WC run on Cu3Ag2Pt (Pmmm, No. 47), zinc on the silver site, site fraction 1/12 (remark: doubtful: it includes the strain energy of another functional's geometry) finished: ΔE_sub = -1.0 eV
DFT (r2SCAN) run on RbBaHgBi (F-43m) finished: electron effective mass m* = 0.19 m₀
r2SCAN+rVV10 run on GaCsSe2 (C2, No. 5), neutral vacant gallium site (site 2 of 2), 32-atom supercell, elemental reference states (remark: doubtful: it includes the strain energy of another functional's geometry) finished: defect formation enthalpy ΔH_f = 4.1 eV
hybrid DFT (HSE06) run on InCu4Ca (F-43m, No. 216), strontium on the calcium site, site fraction 1/4 finished: average DOS within approximately ±0.4 eV of the Fermi level = 0.318 states/eV per atom
HSE03 run on Th2Pd2In (P4/mbm) finished: average DOS within approximately ±0.2 eV of the Fermi level = 0.642 states/eV per atom
DFT-PBEsol run on Rb2GeClI2Br (Immm, No. 71) finished: hole eff. mass (directional harmonic avg.) = 0.173 m₀, G_VRH = 7.25 GPa, VRH Young's modulus = 19.09 GPa, maximum zone-centre vibrational frequency of the computational cell = 119.4 1/cm, Poisson's ratio from the Hill-averaged bulk and shear moduli = 0.317, aggregate compressional wave velocity V_P = 2.607 km/s
DFT-PBEsol run on Hg2Sn4SeS2Te3 (Pm, No. 6) (remark: doubtful: the gap is so narrow that the bands may be inverted) finished: electron effective mass m* = 0.14 m₀
HISS+SOC run on Nb4VTl (Amm2) finished: calculated energy gap = 0.0 eV
hybrid DFT (HSE06) run on SrCaPb (Pnma) finished: calculated largest energy gap near the Fermi level = 0.653 eV, calculated HOMO-LUMO energy gap ΔE_HL = 0.653 eV
SevenNet-l3i5 (machine-learned potential) run on MgBaSi (Pnma, No. 62), neutral vacant silicon site, 24-atom supercell, elemental reference states finished: defect formation enthalpy ΔH_f = 1.1 eV
DFT (r2SCAN) run on Ni3CoFe2 (Cmmm, No. 65), neutral vacant cobalt site, supercell of 36 atoms finished: average DOS within approximately ±0.4 eV of the Fermi level = 0.573 states/eV per atom, spin polarisation near the Fermi level = -54.99 %, total spin magnetic moment of the cell = 56.86 μB, largest atomic spin magnetic moment = 3.143 μB
DFT (r2SCAN) run on HfZr2Co9 (R-3m) finished: average DOS within approximately ±0.4 eV of the Fermi level = 1.390 states/eV per atom